Calculated properties

We ran LC-ωPBE-D3(BJ)/SMD//B3LYP-D4 on the aqueous cleavage of the Si-O bond of Si(OH)3-OB(OH)3⁻ (a cluster model of borosilicate glass) by OH⁻ with N(CH3)4⁺ (3 further explicit waters, etchant at 1 mol/L, its parts already together, associative path) (remark: this method missed its lab check; the change with temperature is unreliable) and found that its log10 of the Eyring rate per bond in s⁻¹ (80 °C, 1 mol/L of preassociated etchant) is 2.2.

When the gas-phase dissociation Sn(hmds)(OH) → Sn(hmds) + OH (hmds: bis(trimethylsilyl)amido) is calculated with PBE0-D3(BJ)//ωB97X-D3(BJ) (remark: not checked against measurements), the bond dissociation energy at 0 K is 3.87 eV.

We ran r2SCAN on a Si dangling bond (backed by three O) near the interface of nitrided SiO2 on Si0.75Ge0.25(110) strained to Si (6.1 Å into the amorphous SiO2 from interface 1, total charge 0, reaction: Si• + H2O → Si-OH + H) (remark: one path at one site in one model; the bonds that change differ from those named; only one step of a longer route, starting from an intermediate; the products have a lower arrangement; not checked against measurements) and found that its reverse barrier is 0.73 eV.

When interstitial hydrogen near the SiO2/Ge(001) heterointerface (7.2 Å into the Ge from interface 2, bonded to 2 Ge at charge +1, bonded to 1 Ge at charge -1) is calculated with HSE06 (remark: one site in one model; this method missed its lab check), the isotropic Ge-73 hyperfine coupling of the atom with the most spin (charge state 0) is -100.5 MHz.

When a free-standing (001) slab of antipolar orthorhombic (Pbca) ZrO2 with 6 cation layers (indexed on a 10.1 × 5.3 × 5.1 Å cell, with 2 × (O replaced by 2 F) on each face per 53 Å² cell) is calculated with r²SCAN+rVV10 (remark: not checked against measurements), the spacing between cation layers 1 and 2 (counted from the surface, mean of both faces) is 2.476 Å, the spacing between cation layers 2 and 3 (counted from the surface, mean of both faces) is 2.538 Å and the spacing between cation layers 3 and 4 (counted from the surface, mean of both faces) is 2.534 Å.

We ran r²SCAN-D4/SMD//B3LYP-D4 on Si-N scission by HF with H3PO4 (aqueous, SiCN modeled as the cluster Si(CH2SiH3)(OH)2-NHSiH3) (3 further explicit waters, etchant at 1 mol/L, its parts already together, associative path) (remark: this method missed its lab check; the change with temperature is unreliable; ωB97M-V's Si-N barriers are far below those from measured etch rates) and found that its log10 of the Eyring rate per bond in s⁻¹ (80 °C, 1 mol/L of preassociated etchant) is 5.3 and its log10 of the Eyring rate per bond in s⁻¹ (160 °C, 1 mol/L of preassociated etchant) is 4.6.

When interstitial H near the interfaces of the Si(001)/SiO2/HfO2 stack (2.0 Å into the amorphous HfO2 from interface 3, the second interface of SiO2 with HfO2, bonded to 1 O at charge +1, bonded to 2 Hf at charge -1, Fermi level at the VBM of Si, against H2 molecules) is calculated with HISS (remark: one site in one model; not checked against measurements), the formation energy (charge +1) is -0.21 eV.

We ran ωB97X-D3(BJ) on the transition state of the gas-phase silylation Rh(acac)(cod) + SiHCl3 → Rh(SiCl3)(cod) + Hacac (singlet path, step 1 of 2; Hacac: acetylacetone (enol), acac: acetylacetonate, cod: 1,5-cyclooctadiene) and found that its magnitude of the imaginary frequency is 98 cm-1, its Rh-H distance (additional bond between the two reactants) is 1.87 Å, its Rh-H Mayer bond order (additional bond between the two reactants) is 0.22 and its total Hirshfeld charge on the first reactant's atoms is 0.03 e.

We ran PBEsol on rescaled r²SCAN geometries on a free-standing 4.91 nm thick (110) film of Mo (Im-3m) (22 atomic layers) (remark: this method missed its lab check on elements' work functions) and found that its work function is 4.67 eV.

We ran rev-vdW-DF2 on the band of the umbrella of CH3 bonded to N (2 modes per cell) at the reacting site after the step SiMe3(NMe2) → SiMe3* + NMe2* on clean germanium (100) surface with p(2×2) dimer buckling (1.3 nm² cell) (remark: the product may have lower forms) and found that its harmonic wavenumber (intensity-weighted mean) is 1396 cm-1.

When a Ga atom (bonded to 4 O; 3.31 Å from the defect) at an O vacancy (charge +2; the missing O was bonded to 2 In, 1 Ga and 1 Zn; nearest metals In at 2.1 Å, Ga at 2.2 Å, In at 2.3 Å, Zn at 2.6 Å and In at 3.2 Å) in amorphous mixed oxide of indium, gallium and zinc in the atomic proportions 2:3:1 is calculated with r2SCAN (remark: not checked against measurements; a learned potential made the glass; without the cell's charged background, about 0.2 eV higher per unit of positive charge; with the core hole its sign may differ), the initial-state Ga 1s binding-energy shift (relative to its element's mean in the defect-free film) is 0.26 eV and the initial-state Ga 1s binding-energy shift (relative to the same atom without the defect) is 0.01 eV.

We ran transition-state theory on r²SCAN+rVV10 on one NO molecule in porous organosilicate glass (SiCOH) with a CH3:Si ratio of 2:3 (Si27C18O45H54 model) (remark: not checked against measurements; the glass is a bond-switching model; the search can miss sites where the gas takes an electron or reacts; uncertain by an order of magnitude or more; a real film may be far more permeable; in some cells the top is approximate, as no saddle converged, or a lower path may be missing) and found that its log10 of the permeability in mol/(m s Pa) (dilute gas, 25 °C, median over 5 cells) is -11.5, its log10 of the permeability in mol/(m s Pa) (dilute gas, 200 °C, median over 5 cells) is -12.0 and its log10 of the permeability in mol/(m s Pa) (dilute gas, 400 °C, median over 5 cells) is -12.2.

When the bound S–vacancy pair, with the vacancy on the Ni site, in dinickel silicide (Pnma) (the lowest of the inequivalent Ni sites) is calculated with r²SCAN+rVV10 on rescaled r²SCAN geometries (remark: not checked against measurements; the small cell strains the interstitial, raising its energy; includes the vacancy's move to another kind of site), the log10 of the vacancies per host atom needed to trap half of the S (100 °C) is -34.7, the log10 of the vacancies per host atom needed to trap half of the S (400 °C) is -19.4 and the log10 of the vacancies per host atom needed to trap half of the S (800 °C) is -12.3.

When an N atom (in C6H18N3Ti; bonded to 2 C and Ti; one of 2 alike) of the adsorbed product of the step Ti(NMe2)4 → Ti(NMe2)3* + NMe2* on bare (100)-oriented copper surface (coverage 0.99 per nm²) is calculated with r²SCAN ΔSCF on r²SCAN+rVV10 geometries (remark: its lab check passed, but had no case like this; the product may have lower forms), the core-level N 1s binding energy (from the Fermi level, calibrated to one measured line) is 398.13 eV.

When aqueous [Ge(C3H2O4)(H2O)] (trigonal pyramidal, singlet, ligand bound by 2 carboxyl O; ligand, in any protonation state: malonate) is calculated with ωB97M-V/SMD//B3LYP-D4 with no outer waters, the HOMO energy is -10.138 eV, the LUMO energy (may be a diffuse state) is 0.635 eV, the continuum solvation energy is -140.6 kJ/mol and the dipole moment is 11.82 D.

When an O atom (bonded to 2 In and 1 Ga; 3.61 Å from the defect) at interstitial H (charge -1; as H on metal; nearest metals Ga at 1.7 Å, In at 1.9 Å, In at 2.9 Å, In at 3.2 Å and Ga at 3.6 Å) in non-crystalline In-Ga oxide of metal composition In:Ga = 2:1 is calculated with LAK on r²SCAN geometries (remark: such values missed their lab check; a learned potential made the glass; usually not the lowest form at this charge), the quadrupole coupling C_Q of ¹⁷O is 5.10 MHz.

When rutile TiO2 with 1 B for Ti and 1 Ta for Ti in 16 formula units (lowest arrangement found, stress-free, space group P1, the ideal rutile cell's axes a ≤ b) is calculated with LDA (remark: not checked against measurements; the rutile cell can't hold a distortion that may lower it), the lattice constant a is 4.554 Å, the lattice constant b is 4.593 Å, the lattice constant c is 2.915 Å, the volume per formula unit is 30.49 Å³ and the largest deviation of a cell angle from 90° is 0.2 degrees.

We ran r2SCAN on the N_O–N_O complex in anatase titanium dioxide (I4_1/amd) (charge +2, Ci but nearly C2h symmetry, atom: one of the defect's two N, with 1 N and 3 Ti as neighbours) and found that its on-site force constant (stiffest axis, with all other atoms held) is 63.7 eV/Å², its on-site force constant (middle axis, with all other atoms held) is 22.1 eV/Å² and its on-site force constant (softest axis, with all other atoms held) is 4.59 eV/Å².

When gaseous As(tBu)Cl2 (name: (tert-butyl)dichloroarsine) is calculated with G0W0@ωB97X-D3(BJ)//ωB97X-D3(BJ), the binding energy of occupied level 7 (counted from the highest, with levels of like energy grouped) is 12.8 eV, the binding energy of occupied level 8 (counted from the highest, with levels of like energy grouped) is 13.6 eV, the binding energy of occupied level 9 (counted from the highest, with levels of like energy grouped) is 13.6 eV, the binding energy of occupied level 10 (counted from the highest, with levels of like energy grouped) is 14.4 eV, the binding energy of occupied level 11 (counted from the highest, with levels of like energy grouped) is 15.6 eV and the binding energy of occupied level 12 (counted from the highest, with levels of like energy grouped) is 15.9 eV.

When Zn_Si in 3C-silicon carbide (3C polytype, charge -1, spin 1/2, about C3v symmetry) is calculated with DD-PBE0 on HSE06 geometries, the net spin on all the C atoms is 0.87 electrons, the net spin on all the Si atoms is 0.05 electrons and the net spin on all the Zn atoms is 0.08 electrons.

We ran G0W0@ωB97X-D3(BJ)//ωB97X-D3(BJ) on gaseous AcOH (name: acetic acid) (remark: not checked against measurements) and found that its binding energy of occupied level 9 (counted from the highest, with levels of like energy grouped) is 20.7 eV, its binding energy of occupied level 10 (counted from the highest, with levels of like energy grouped) is 24.8 eV, its binding energy of occupied level 11 (counted from the highest, with levels of like energy grouped) is 31.8 eV and its binding energy of occupied level 12 (counted from the highest, with levels of like energy grouped) is 34.4 eV.

We ran r²SCAN+rVV10 on r²SCAN geometries on cleavage fracture on a (001) plane decorated with P_Si substitutional defects in molybdenum disilicide (I4/mmm) (C11b structure, 2.44 P per nm² or 1 per 4 primitive cells of the plane, neutral cell, cut between atomic planes 1.33 Å apart, with Si outermost on both sides) (remark: not checked against measurements) and found that its change in the relaxed work of separation per P atom (its segregation energy from the crystal to the new surface, negative if it embrittles) is -1.03 eV, its relative change in the relaxed work of separation (from the pure crystal's) is -7.3 % and its relaxed work of separation (both faces together) is 5.07 J/m².

We ran r2SCAN on an isolated 2.48 nm thick (010) slab of zirconium disilicide (Cmcm) (16 atomic layers, both faces Si-terminated and cut 2.14 Å above the next Zr layer) (remark: not checked against measurements) and found that its excess energy over the bulk crystal (0 K, surplus atoms referred to diamond Si) is 0.178 eV/atom and its excess energy per nominal surface area (0 K, surplus atoms referred to diamond Si) is 2.11 J/m².

We ran HSE06 on Pt_C in diamond (carbon) (net spin 0 μB at charge 0 and 1 μB at charge -1, in a metastable form at charge -1) (remark: the spin is unsure) and found that its mass-weighted displacement ΔQ between the charge states (0/-1) is 0.95 amu^½ Å and its largest displacement of an atom between the charge states (0/-1) is 0.07 Å.

When the first-order saddle point on the gas-phase ligand-exchange pathway from WOF4 + Al(C2H5)3 to WO(C2H5)F3 + Al(C2H5)2F (singlet path, step 1 of 2) is calculated with ωB97X-D3(BJ), the Al-F distance (bond that the reaction forms) is 2.03 Å and the Al-F Mayer bond order (bond that the reaction forms) is 0.27.

We ran HSE06 on r²SCAN geometries on an O atom (bonded to 2 In, 1 Ga and 1 Zn; 3.84 Å from the defect) at an O vacancy holding one H (charge -1; as H on metal; the missing O was bonded to 1 In, 1 Ga and 2 Zn; nearest metals Zn at 1.3 Å, Ga at 1.9 Å, Zn at 1.9 Å, In at 2.6 Å and Ga at 3.2 Å) in a-InGaZnO4 (cooling rate 3 K/ps) (remark: such values missed their lab check; a learned potential made the glass; it may ionize in a larger cell; metals trap two of the electrons, and in HSE06 such forms are almost never as stable as charge +1) and found that its quadrupole coupling C_Q of ¹⁷O is -2.25 MHz.

When vacancy-mediated Sc diffusion on the Ti sublattice in C1 N1 Ti2 (I4_1/amd) (an ordered alloy) is calculated with PBEsol on r²SCAN geometries (remark: not checked against measurements), the solute-vacancy binding energy (positive if they attract) is 0.00 eV.

When a surface O atom (bonded to 2 Ga, and to Ga of the adsorbate; 1.8 Å below the adsorbate-free surface's top heavy atom) beside the adsorbed product of the step O-GaMe2* + O3 → O-GaMe(OOOMe)* (earlier: GaMe3 binds at O-H and loses Me as CH4) on hydroxylated β-Ga2O3(010), with 5.8 terminal OH and 5.8 bridging OH per nm² (coverage 0.73 per nm²) is calculated with r²SCAN+rVV10 (remark: the product may have lower forms), the shortest bond length O-Ga is 1.86 Å, the longest bond length O-Ga is 1.91 Å and the bond length O-Ga (to the adsorbate) is 1.85 Å.

When an O atom (bonded to 2 Si at 1.63 to 1.98 Å and 1 Hf at 2.16 Å; 2.5 Å from the defect's centre; 0.7 Å into the amorphous SiO2 from the interface) at interstitial H (charge -1; 3.1 Å into the amorphous SiO2 from the interface) in a stack of monoclinic HfO2(001) on amorphous SiO2 is calculated with HSE06 (remark: one small model of the interface), the intrinsic-atomic-orbital (IAO) charge of O (ground state) is -0.87 e.

When one impact of a neutral 15 eV Ar atom on amorphous Al2O3 bearing F, in a rearranged configuration (incident along the normal, aimed at a point 0.1 Å from the highest atom, which is F, on a line that passes 0.07 Å from F 1.3 Å above the top and 0.98 Å from Al at the top, slab at 0 K, at the moment of the greatest force on the projectile) is calculated with r²SCAN molecular dynamics (remark: the total energy wasn't well conserved; one trajectory, not a mean; a learned potential made the glass), the kinetic energy of the projectile is 6.12 eV.

When the reaction Hf(CF3COO)* + 3 Cl* → Hf vacancy + HfCl3(CF3COO)(g) at a top Hf atom (originally bonded to 4 O and 3 Cl) on chlorine-terminated m-HfO2(-111) with a Cl surface density of 9.2 nm⁻² (1.31 nm² cell) is calculated with rev-vdW-DF2//r²SCAN+rVV10 (remark: not checked against measurements; includes the strain of a crowded layer; may include a rearrangement of the surface), the desorption energy of the etch product is 1.98 eV.

When a C atom (in C6H18HfN3; bonded to 3 H and N; one of 6 alike) of the adsorbed product of the step Hf(NMe2)4 → Hf(NMe2)3* + NMe2* on bare (110)-oriented tungsten surface (coverage 0.88 per nm²) is calculated with r²SCAN ΔSCF on r²SCAN+rVV10 geometries (remark: not checked against measurements; the product may have lower forms), the core-level C 1s binding-energy shift (relative to C bonded to 3 H and N in gaseous Hf(NMe2)4, a mean over 8 such atoms, after adding the adsorbate-free surface's work function) is -0.48 eV, the initial-state part of the C 1s shift (relative to C bonded to 3 H and N in gaseous Hf(NMe2)4, a mean over 8 such atoms, after adding the adsorbate-free surface's work function) is 2.00 eV and the final-state (screening) part of the C 1s shift (relative to C bonded to 3 H and N in gaseous Hf(NMe2)4, a mean over 8 such atoms, after adding the adsorbate-free surface's work function) is -2.48 eV.